Computed values

crystal, space group, case, theory, remark, ²⁹Si isotropic hyperfine coupling constant [MHz], axial spin-dipolar term b of the ²⁹Si A-tensor (A∥ = a_iso + 2b) [MHz]
Si, -, "Re interstitial (Re_i), charge 0, spin 1/2, about D2 symmetry, nucleus: Si with 4 Si at 2.35 to 2.36 Å, 4.5 Å from the atom with the most spin, mean of 4 alike, the lower in isotropic coupling's size of 2 such", HSE06 hybrid DFT, sensitive to the k-mesh; the isotropic part lacks core polarization, -11.9, -0.48
beta-Si3N4, "P63/m, no. 176", "pair made of a Ge atom occupying a Si lattice site and an O atom occupying a N lattice site (Ge_Si–O_N), charge 0, spin 1/2, on the N site with 3 Si at a mean 1.73 Å, about Cs symmetry, nucleus: Si with 4 N at 1.71 to 1.74 Å, 2.9 Å from the atom with the most spin, mean of 2 alike", r²SCAN on HSE06 geometries, this charge is never the stable one; the isotropic part lacks core polarization, 4.78, -0.47
3C-SiC, F-43m, "N on C's site next to a vacancy of Si, 3C polytype, charge 0, spin 3/2, about C3v symmetry, nucleus: Si with 4 C at 1.88 to 1.89 Å, 4.61 Å from the atom with the most spin, mean of 6 alike", PBEsol on HSE06 geometries, a state with opposed spins is lower; not HSE06's ground state; the isotropic part lacks core polarization, -2.05, -0.44
α-quartz SiO2, -, "pair made of a Zr atom occupying a Si lattice site and an O-site vacancy (Zr_Si–V_O), charge -1, spin 1/2, about C1 symmetry, nucleus: Si with 4 O at 1.58 to 1.63 Å, 3.27 Å from the atom with the most spin", HSE06 hybrid DFT, the isotropic part lacks core polarization, -19.7, -1.09